Computed values

According to DFT-HSE06, Ba₂CeRhO₆ (space group Fm3̄m) has a calculated direct gap E_g^dir of 1.64 eV.
At the DFT-r2SCAN level, NbNi₂P₂ (space group P3̄m1) shows a bulk elastic modulus of 194 GPa.
According to DFT-r2SCAN, Ca2Zn5Ga (space group Cmcm) has a shear modulus G of 30.2 GPa, a Young's modulus of elasticity of 77.3 GPa, a Poisson ratio (ν) of 0.28, a crystal density of 5.09 g/cm3, a bulk modulus of elasticity of 58.6 GPa and a universal elastic anisotropy (A_U) of 0.39.
According to r²SCAN+rVV10 shifted to the HSE06 gap, Ge₂OBr₂ (space group C2/m) has a refractive index n (λ → ∞) of 2.15, a clamped-ion dielectric permittivity ε(∞) of 4.64, a RI at 589 nm of 2.28, a long-wavelength refractive-index anisotropy of 0.494, a birefringence at 589 nm of 0.632 and an Abbe number (ν_d) of 12.
According to DFT-r2SCAN, Na₄Np₃TaN₈ (space group R3̄m) has a magnetic moment per atom of 0.38 μB per atom.
At the DFT-r2SCAN level, Nb₂Pd₈As (space group Immm) shows a calculated electronic band gap of 0.00 eV.
At the r²SCAN+rVV10 level, La5AlSe4 (space group I4/m) shows a ħω_p (intraband, unscreened) of 2.97 eV, a minimum unscreened plasma energy over polarizations of 2.73 eV, a position of the lowest plasmon resonance of 11.51 eV, a solar absorptance α_s (opaque) of 57 %, a daylight transmission at 10 nm thickness of 53 % and a width of the hyperbolic region of 0.00 eV.
According to DFT-r2SCAN, Mo₃ReBe₈ (space group P3m1) has a DOS at E_F with SOC of 0.22 per eV per atom.
According to GW (G0W0 from r²SCAN), SrBe₂N₂ (space group I4/mcm) has a calculated direct gap E_g^dir of 3.73 eV, a renormalisation factor Z at the valence-band maximum of 0.77, a Z(CBM) of 0.83, a calculated energy gap including spin-orbit interaction of 3.58 eV and a calculated lowest direct energy gap with spin–orbit effects of 3.74 eV.
At the DFT-r2SCAN level, Sr₂Pd₂Zn (space group Immm) shows a real part of the relative permittivity at 633 nm of -3.1 and an imaginary part of the dielectric function at 633 nm of 8.5.
According to DFT-r2SCAN, GdCu₂O₄ (space group C2/c) has an electron effective mass in a direction tilted 17 degrees from the c axis of 0.72 m_0, an electron effective mass along b of 0.88 m_0 and an electron mass in a direction 17° away from the perpendicular to the b–c plane of 8.3 m_0.
According to DFT-r2SCAN, BiMgS2Cl (space group C2/m) has a bismuth 6s occupation number per atom of 1.9, a band center ε_6s − E_VBM of occupied Bi states of -9.68 eV, a bismuth 6p occupation number per atom of 2.2, a sulfur 3p occupation number per atom of 4.9, a band center ε_3p − E_VBM of occupied S states of -1.96 eV and a chlorine 3p occupation number per atom of 5.7.
At the DFT-r2SCAN level, Sc₆Co₅Al (space group Immm) shows an electronic DOS at the Fermi energy of 0.56 per eV per atom.
According to DFT-r2SCAN, CoRh₂Zn (space group P4/mmm) has a ⟨ε_2^inter⟩ (800–2500 nm) of 37.
At the DFT-r2SCAN level, Li₂La₃CmSb₂O₁₂ (space group P1) shows a Cm 5f electron count per atom (filled states) of 7.1, a centre of the filled Cm 5f band with respect to the valence band maximum of -0.67 eV, an antimony 5s occupation number per atom of 0.7, a band center ε_5s − E_VBM of occupied Sb states of -7.56 eV, an antimony 5p occupation number per atom of 1.0 and a band center ε_5p − E_VBM of occupied Sb states of -4.42 eV.
At the DFT-HSE06 level, Cu3In2(PO4)4 (space group P21/c) shows a calculated electronic band gap of 3.74 eV.